DFT results

formula  space group  case  functional  remark  result  measured
Fe  I4/mmm, #139  -  r2SCAN  -  density of electronic states g(E) within roughly 0.4 eV on either side of the Fermi level 1.064 states/eV per atom; largest local spin magnetic moment μ_spin 2.399 μB  Fe (fcc, Fm-3m): ordered moment 0.7 μB (for Fe, metastable fcc phase)
Mn3FePt12  P4/mmm  -  PBEsol  -  density of electronic states g(E) within roughly 0.4 eV on either side of the Fermi level 0.814 states/eV per atom; spin polarisation of the electronic states near the Fermi level 14.07 %; largest local spin magnetic moment μ_spin 3.610 μB  -
CdMnPI  Cm, #8  (001) biaxial strain, ε∥ = +2%, ε⊥ = 0  PBEsol  -  density of electronic states g(E) within roughly 0.4 eV on either side of the Fermi level 0.401 states/eV per atom; largest local spin magnetic moment μ_spin 3.273 μB; strain energy 2.836 meV/atom; avg. in-plane stress (+ = tension) 0.904 GPa  -
Ge₃Bi₂Te₆  R3m, #160  +1% biaxial strain parallel to (0001)  r2SCAN+rVV10  -  density of electronic states g(E) within roughly 0.4 eV on either side of the Fermi level 0.232 states/eV per atom; strain energy 1.275 meV/atom; avg. in-plane stress (+ = tension) 0.694 GPa  -
Ta₄NbCr₃C₄  Pm, #6  -  r2SCAN+rVV10  -  density of electronic states g(E) within roughly 0.4 eV on either side of the Fermi level 0.533 states/eV per atom  -
Ga3Al3N5Sb  Cm  -  r2SCAN  doubtful  density of electronic states g(E) within roughly 0.4 eV on either side of the Fermi level 0.106 states/eV per atom  -
geversite (PtSb₂)  -  -  PBE  -  density of electronic states g(E) within roughly 0.4 eV on either side of the Fermi level 0.205 states/eV per atom; Voigt–Reuss–Hill shear modulus 54.80 GPa; aggregate Young's modulus Y (VRH) 140.1 GPa; elastic tensor component C11 207.2 GPa; elastic tensor component C12 54.43 GPa; elastic tensor component C44 43.75 GPa  C11 260 GPa (pyrite, single crystal, 298 K, ultrasonic pulse-echo), C12 68 GPa (pyrite, single crystal, 298 K, ultrasonic pulse-echo), C44 59 GPa (pyrite, single crystal, 298 K, ultrasonic pulse-echo)
Pt₃Ni₅Ge₃Si₅  Pm, #6  +1.5% biaxial strain parallel to (001)  BLYP  -  density of electronic states g(E) within roughly 0.4 eV on either side of the Fermi level 0.292 states/eV per atom  -